DFT results

loss of one I atom from adsorbed CH3CH2I to the Mo(110) surface, leaving C2H5* and I* | harmonic transition-state theory on optB88-vdW//rev-vdW-DF2 (remark: the same calculation in rev-vdW-DF2 missed its lab check on barriers) | log10 of the forward rate constant in s⁻¹ (200 °C): 10.7 | log10 of the forward rate constant in s⁻¹ (300 °C): 11.1 | log10 of the forward rate constant in s⁻¹ (400 °C): 11.4 | log10 of the backward rate constant in s⁻¹ (300 °C, per site at unit coverages): -5.4 | log10 of the reaction probability per collision from the gas (300 °C): 0.0
dissociation of adsorbed NH3 into adsorbed NH2 and H on Rh(111) with 1.9 preadsorbed Cp ligands per nm², 1.57 nm² cell | harmonic transition-state theory on r²SCAN+rVV10//rev-vdW-DF2 (remark: the same calculation in rev-vdW-DF2 missed its lab check on clean surfaces' barriers; the slab's lower magnetic state isn't used) | log10 of the forward rate constant in s⁻¹ (200 °C): 1.2 | log10 of the forward rate constant in s⁻¹ (300 °C): 3.2 | log10 of the forward rate constant in s⁻¹ (400 °C): 4.7 | log10 of the backward rate constant in s⁻¹ (300 °C, per site at unit coverages): 2.9 | log10 of the reaction probability per collision from the gas (300 °C, if the layer doesn't block it): -4.1
reaction Ru(chd)(CO)* → Ru(CO)* + chd* on Ru(10-11), chd: 1,3-cyclohexadiene | harmonic transition-state theory on rev-vdW-DF2 (remark: this method missed its lab check on barriers; close to its periodic image, so may depend on the cell's size; the barrier may be too low, as DFT didn't follow the whole path; DFT didn't follow the whole path) | log10 of the forward rate constant in s⁻¹ (200 °C): -1.1 | log10 of the forward rate constant in s⁻¹ (300 °C): 1.3 | log10 of the forward rate constant in s⁻¹ (400 °C): 3.1 | log10 of the backward rate constant in s⁻¹ (300 °C, per site at unit coverages): 1.8
loss of one N atom from adsorbed CH2N to the Ir(111) surface, leaving CH2* and N* | harmonic transition-state theory on r²SCAN+rVV10//rev-vdW-DF2 (remark: the same calculation in rev-vdW-DF2 missed its lab check on barriers) | log10 of the forward rate constant in s⁻¹ (200 °C): -4.3 | log10 of the forward rate constant in s⁻¹ (300 °C): -1.1 | log10 of the forward rate constant in s⁻¹ (400 °C): 1.1 | log10 of the backward rate constant in s⁻¹ (300 °C, per site at unit coverages): -1.2